formula; system; method; result
Sr-Mo co-doped m-HfO2 (P21/c), 6.25 cat% Sr and 6.25 cat% Mo; relaxed lattice parameters and positions (zero stress), one Hf28Sr2Mo2O64 SQS, no configurational averaging; r2SCAN+rVV10; "mean Z* of Sr 2.64 e; mean Z* of Hf 5.20 e; mean Z* of Mo 6.46 e; mean Z* of O -2.56 e"
Sr-W co-doped m-HfO2 (P21/c), 3.12 cat% Sr and 3.12 cat% W; relaxed lattice parameters and positions (zero stress), one Hf30SrWO64 SQS, no configurational averaging; r2SCAN+rVV10; "mean Z* of Sr 2.62 e; mean Z* of Hf 5.16 e; mean Z* of W 6.70 e; mean Z* of O -2.56 e"